r²SCAN+rVV10 with HSE06 band edges predicts that Sn_Sb in stibnite diantimony trisulfide (Wyckoff 4c, CN = 5 (S), d_avg = 2.70 Å) (remark: a further charge may be stable; this method missed its lab check) has a most positive stable charge state of 1 e and a minimum stable charge state of -1 e. DD-PBE0 on HSE06 geometries gives W_Al in wurtzite aluminium nitride in P6_3mc, No. 186 (charge +1, spin 1, about C3v symmetry, nucleus: Al with 4 N at 1.86 to 1.92 Å, 2.96 Å from the atom with the most spin, mean of 3 alike) (remark: the isotropic part lacks core polarization) a ²⁷Al isotropic hyperfine coupling constant of 18.0 MHz and an axial part b of the aluminum-27 hyperfine interaction (A∥ = A_iso + 2b) of 0.86 MHz. r2SCAN meta-GGA gives the V_Te-As_Te complex in cubic cadmium(II) telluride (charge +1, atom: Cd with 1 As at 2.54 Å and 2 Te at 2.81 Å, 2.5 Å from the defect) a ground-state q_Bader(Cd) of 0.53 e and a shift in the QTAIM atomic charge of Cd from its value in the defect-free crystal of -0.07 e. DD-PBE0 on HSE06 geometries gives the Si_Zr-Mg_Zr complex in baddeleyite (zirconium(IV) oxide) (charge -1, spin 1/2, about C1 symmetry, nucleus: O with 1 Si at 1.60 Å, 1 Zr at 2.10 Å and 1 Mg at 2.18 Å, 2.7 Å from the atom with the most spin) (remark: this charge is never the stable one) an a_iso(¹⁷O) of -5.29 MHz, an electron–nuclear dipolar coupling constant T for ¹⁷O (A∥ = A_iso + 2T) of -5.34 MHz, a ¹⁷O quadrupole coupling constant of -3.03 MHz and a Voronoi spin population of the atom of 0.028 electrons. transition-state theory on HSE06//r²SCAN+rVV10 with r²SCAN+rVV10's prefactor predicts that a single As adatom on uncoated GaAs(110) (remark: the same calculation in r2SCAN+rVV10 missed its lab check on barriers; a lower route may have been missed) has a site-to-site jump frequency per path along the easiest direction at 25 °C of 4.6e-07 s⁻¹, a site-to-site jump frequency per path along the easiest direction at 100 °C of 0.0031 s⁻¹, a site-to-site jump frequency per path along the easiest direction at 250 °C of 72 s⁻¹ and a site-to-site jump frequency per path along the easiest direction at 400 °C of 19000 s⁻¹. DD-RSH-CAM predicts that Sn_Se in ordered Mg0.125Zn0.875Se in F-43m, No. 216 (site 16e of an ordered alloy, 4 Zn neighbours, ⟨d⟩ = 2.47 Å) has a trap level Et − Ev (+4/+1) of 0.81 eV, a trap depth Ec − Et (+4/+1) of 2.39 eV, a trap level Et − Ev (+1/0) of 1.64 eV, a trap depth Ec − Et (+1/0) of 1.56 eV, a trap level Et − Ev (0/-1) of 2.10 eV and a trap depth Ec − Et (0/-1) of 1.10 eV. r²SCAN+rVV10 gives the band of the N-H stretch of hydrogen-bonded NH2 bonded to Hf and Si (the higher in wavenumber of 2 such; one mode per cell) at the reacting site after the step N-HfCl3* + NH3 → N-HfCl2(NH2)* + HCl (earlier: HfCl4 binds at N-H and loses Cl as HCl) on β-Si3N4(0001) with 6.0 NH2 and 6.0 NH per nm² (1.5 nm² cell) (remark: not checked against measurements; the product may have lower forms) an IIR per cell (E ⊥ surface) of 33 km/mol. G0W0@ωB97X-D3(BJ)//ωB97X-D3(BJ) predicts that gaseous TaHCl3 (name: trichlorohydridotantalum) (remark: not checked against measurements) has an EB of occupied level 7 (numbered from the HOMO, degenerate levels grouped) of 13.7 eV, an EB of occupied level 8 (numbered from the HOMO, degenerate levels grouped) of 14.6 eV, an EB of occupied level 9 (numbered from the HOMO, degenerate levels grouped) of 25.0 eV and an EB of occupied level 10 (numbered from the HOMO, degenerate levels grouped) of 25.4 eV. r²SCAN on HSE06 geometries predicts that the F_i-Zr_In complex in bixbyite diindium trioxide in Ia-3, No. 206 (charge +1, spin 1/2, on the In site with 6 O at a mean 2.19 Å, about C1 symmetry, nucleus: O with 2 In at 2.13 to 2.33 Å, 1 Zr at 2.14 Å and 1 F at 2.23 Å, with the most spin) (remark: a lower, rearranged state exists) has a ¹⁷O quadrupole coupling constant of -11.3 MHz and a Voronoi spin population of the atom of 0.759 electrons. HSE06 hybrid DFT predicts that Si on Hf's site next to W on Hf's site in HfZrO4 in Pc (polar orthorhombic phase, Hf and Zr in alternate (001) planes, charge -1, spin 3/2, about C1 symmetry, nucleus: O with 2 Zr at 2.00 to 2.14 Å and 1 W at 2.06 Å, 2.06 Å from the atom with the most spin) (remark: the sign means little, as η is near 1) has a ¹⁷O quadrupole coupling constant of 2.32 MHz and a ηQ of 0.93. LAK on r²SCAN geometries gives an O atom (bonded to 1 In and 2 Ga; 3.52 Å from the defect) at an O vacancy holding one H (charge +1; as H on metal; the missing O was bonded to 1 In and 2 Ga; nearest metals Ga at 1.7 Å, In at 2.1 Å, Ga at 2.3 Å, Ga at 3.2 Å and Ga at 3.4 Å) in amorphous In-Ga oxide (In:Ga = 1:5) (remark: such values missed their lab check; a learned potential made the glass) a ¹⁷O quadrupole coupling C_Q (eQV_zz/h) of 5.23 MHz. RPBE on r²SCAN geometries predicts that La_Ta in tantalum heminitride in P-31m, No. 162 (chemical-potential range limited by precipitation of the pure elements or by vacancies forming spontaneously, without other compounds as competing phases) (remark: not checked against measurements) has a solution energy of La under Ta-rich conditions, relative to bulk La of 2.85 eV and a solution energy of La under N-rich conditions, relative to bulk La of 1.68 eV. rev-vdW-DF2 predicts that the band of the skeletal bend at Al bonded to three F and three O (mixed with the motion of the slab's own bonds; Al-F stretch of F bonded to three Al; 2 modes per cell) on fluorinated α-Al2O3(1-102), with 8.2 terminal F and 8.2 bridging F per nm² (supercell cross-section 1.2 nm²) (remark: not checked against measurements; less sure, as it couples to atoms that were held) has an IIR per cell (E ⊥ surface) of 0.3 km/mol. ωB97M-V//ωB97X-D3(BJ) predicts that the gas-phase dissociation SbMe2(NHtBu)⁻ → SbMe(NHtBu)⁻ + CH3 (remark: not checked against measurements; the ion is at best metastable) has a dissociation energy at 0 K of 0.83 eV. r2SCAN meta-GGA gives an O atom (bonded to 3 In; to 4 In without the defect; 3.43 Å from the defect) at interstitial H (charge -1; as a hydroxyl; nearest metals In at 2.5 Å, In at 2.5 Å, In at 2.7 Å, Zn at 2.8 Å and In at 2.9 Å) in amorphous indium-zinc oxide (1:1 In:Zn) (remark: such values missed their lab check; a learned potential made the glass; it may ionize in a larger cell; metals trap two of the electrons, and in HSE06 such forms are almost never as stable as charge +1) a ¹⁷O quadrupole coupling C_Q (eQV_zz/h) of 3.86 MHz and an asymmetry parameter η of the electric field gradient tensor of 0.80. PBEsol + Kubo-Greenwood gives indium atoms randomly occupying ruthenium lattice sites in ruthenium monoaluminide in Pm-3m, No. 221 (concentration 6% on the ruthenium sublattice, 2.8 per 100 sites overall, frozen ions, orientationally averaged) a residual (zero-temperature) resistivity of 20.9 μΩ-cm and a specific residual resistivity of the defects ρ0/c of 7.4 μΩ cm per % of sites. LC-ωPBE-D3(BJ)/SMD//B3LYP-D4 predicts that the aqueous cleavage of the Si-O bond of SiF3-OSiH3 (a cluster model of SiO2) by water (helped by acetic acid) (3 extra explicit H2O, [etchant] = 1 M, associative pathway) (remark: this method missed its lab check) has a ΔG of the reactant complex vs. separated reactants (25 °C) of 27.5 kJ mol⁻¹, a relative Gibbs energy of intermediate 1 (adduct, 25 °C, separated reactants = 0) of 11.1 kJ mol⁻¹, a ΔG of TS2 vs. separated reactants (Si–O formation, 25 °C) of 27.8 kJ mol⁻¹, a ΔG of the second intermediate vs. separated reactants (adduct, 25 °C) of 2.2 kJ mol⁻¹, a G(TS3, 2 H transfers) − ΣG(isolated reactants) at 25 °C of 15.9 kJ mol⁻¹ and a relative Gibbs energy of intermediate 3 (adduct, 25 °C, separated reactants = 0) of 15.3 kJ mol⁻¹. RPBE ΔSCF on r²SCAN+rVV10 geometries gives a Cl atom (bonded to W) of intact adsorbed WOCl4 on bare Mo(110) (coverage 0.89 per nm²) (remark: its lab check passed, but had no case like this; partly dissociated, with a bond stretched by over 18%; at best metastable, as a reacted form is lower; a charge-transfer final state, so the main line may lie higher) a Cl 2p3/2 binding energy (referenced to the Fermi level, calibrated to one measured line) of 197.83 eV. DFT (PBEsol) gives the band of the Al-O stretch of OH bonded to Al and In (mixed with the symmetric Al-C stretch of CH3 bonded to Al; 2 modes per cell) at the reacting site after the step O-H* + AlMe3 → O-AlMe2* + CH4 on a-InGaZnO4 surface at a coverage of 6.9 OH/nm² (supercell cross-section 1.2 nm²) (remark: such values missed their lab check in r2SCAN+rVV10; one small patch, and a learned potential made the glass; the product may have lower forms) an intensity-weighted band centre (harmonic) of 508 cm^-1. LAK on r²SCAN geometries predicts that Se-doped AlP (F-43m, 3.8×10²⁰ cm⁻³, 1.56% of P sites substituted) (periodically repeated neutral dopants, lattice constants fixed at the undoped r2SCAN values, no SOC) (remark: not checked against measurements) has a number of free electrons donated by each dopant atom of 1. r2SCAN meta-GGA predicts that the Be_i-Mn_Ga complex in wurtzite gallium mononitride (lowest formation energy configuration for each q) (remark: not checked against measurements) has a trap level Et − Ev (+2/+1) of 0.53 eV, a shift per unit pressure of the (+2/+1) defect level measured from the valence band edge, ET − EV of 0 meV/GPa and a shift per unit pressure of the (+2/+1) trap depth measured from the conduction band edge, EC − ET of 36 meV/GPa. r²SCAN+rVV10 predicts that the reaction H2O(g) + CH3* → OH* + CH4(g) (exchange with a surface group; the molecule's H atom bonds to the surface group's C atom, and the rest of the molecule stays on the surface) at a surface In atom on InN (10-10) surface, otherwise clean (neighbouring N site occupied by H, cell area 1.61 nm²) has a Bader charge of reacting In (TS) of 1.58 e, a Bader charge of reacting C (TS) of -0.44 e, a Bader charge of reacting O (TS) of -1.20 e and a Bader charge of reacting H (TS) of 0.42 e. HSE06 on r²SCAN geometries predicts that a Ga atom (bonded to 5 O; 3.85 Å from the defect) at interstitial H (charge -1; as a hydroxyl; nearest metals Ga at 2.4 Å, Ga at 2.5 Å, Ga at 2.6 Å, Ga at 2.6 Å and Ga at 2.9 Å) in non-crystalline Ga2O3 (remark: such values missed their lab check; a learned potential made the glass; metals trap two of the electrons; includes a lasting rearrangement of the glass) has a NQCC C_Q for Ga-71 of -15.1 MHz. HSE06 hybrid DFT gives interstitial Si near the interface of HfO2/SiO2 on Si(001) (2.6 Å into the amorphous SiO2 from interface 1, the upper (001) face of Si against SiO2, bonded to 2 O at charge +2, bonded to 1 O + 2 Si at charge -2) (remark: one site in one model; the defect moves or rebonds away from this site) a total spin magnetization in charge state 0 of 0.00 μ_B, a nearest-neighbour distance of the Si atom (Si–O), q = 0 of 1.631 Å and a q_IAO(Si), charge state 0 of 0.90 e. r²SCAN+rVV10 predicts that one Pb atom on a free-standing pristine PtS2 monolayer with the octahedral 1T structure (as adsorbed) (remark: the spin state depends on the k-mesh) has a Hirshfeld magnetic moment of Pb of 0.00 μ_B and a total magnetization of 0.0 μ_B. HSE06+rVV10 on r²SCAN+rVV10 geometries gives one Pt atom on free-standing monolayer 1H-MoS2 with a 21.8° tilt boundary of pentagons and heptagons, with S-S bonds (remark: not checked against measurements; a trap on the path costs more to leave; leaving the opening costs more) a ΔE‡ for passage through the sheet, relative to the landing site of 1.07 eV. r2SCAN meta-GGA predicts that B substituting for Ti in amorphous TiSi (averaged over the different sites) (remark: not checked against measurements; a learned potential made the glass) has a substitutional energy with respect to bulk boron and bulk titanium of 2.52 eV. r²SCAN + Landauer transport gives Mo at the Σ5 (210)[001] symmetric tilt grain boundary of Cu (fcc) (substitutional (Cu replaced), solute loading 1.17 atoms per nm²) (remark: this method missed its lab check on pure metals' clean boundaries; what a magnetic solute adds depends strongly on the functional; the functionals differ on the solute's moment; may not be converged) a solute-induced increase in specific grain boundary resistance of 0.257 fΩ m², an ASR (area-specific resistance) of 0.398 fΩ m², a R̄ of 31.5 % and a G/A (Landauer) of 0.7924 ×10¹⁵ S/m². HISS gives interstitial-type H defect near the interface of an orthorhombic Hf0.5Zr0.5O2(100) layer on non-crystalline Al2O3 (0.9 Å into the orthorhombic Hf0.5Zr0.5O2 from interface 2, bonded to 1 O at charge +1, bonded to 1 Al + 1 Hf + 1 Zr at charge -1) (remark: one site in one model; the same calculation in HSE06 missed its lab check) an E(+1/-1) − Ev, orthorhombic Hf0.5Zr0.5O2 of 4.38 eV. r2SCAN meta-GGA gives an O atom (neighbours Ga at 1.83 Å (which has 4 O), Ga at 1.84 Å (4 O), Zn at 2.08 Å (4 O); 2.72 Å from the defect) at interstitial H (charge -1; as H on metal; nearest metals Zn at 1.7 Å, Zn at 1.8 Å, Ga at 3.0 Å, Ga at 3.1 Å and Ga at 3.1 Å) in amorphous gallium-zinc oxide (1:1 Ga:Zn) (remark: not checked against measurements; a learned potential made the glass; usually not the lowest form at this charge; without the cell's charged background, about 0.2 eV higher per unit of positive charge; with the core hole its sign may differ) an initial-state O 1s binding energy relative to the average for oxygen in the defect-free film of -0.60 eV and an initial-state O 1s core-level binding energy shift relative to the same atom in the defect-free structure of -0.62 eV. ωB97X-D3(BJ) predicts that the activated complex through which InCl3 and GeH4 exchange ligands in the gas phase to form InHCl2 and GeH3Cl (reaction path with 2S+1 = 1) has an imaginary-mode wavenumber (magnitude) of 347 cm^-1, a length of the additional In-Ge bond between the two reactants of 3.18 Å, a Mayer bond order of the additional In–Ge bond between the two reactants of 0.18 and a sum of Hirshfeld charges on the atoms of the first reactant of -0.14 e. DFT (PBEsol) predicts that the band of the C-C stretch of CH3 bonded to C (mixed with the N-C stretch of CH2 bonded to C and N; rock of CH3 bonded to C; the lower in wavenumber of 2 such; one mode per cell) at the reacting site before the step O-H* + O-Hf(NEtMe)3* → (O)2Hf(NEtMe)2* + HNEtMe (earlier: Hf(NEtMe)4 binds at O-H and loses NEtMe as HNEtMe) on a-SiO2 surface at a coverage of 4.1 OH/nm² (supercell cross-section 1.5 nm²) (remark: not checked against measurements; one small patch, and a learned potential made the glass) has an IIR per cell (E ⊥ surface) of 20 km/mol.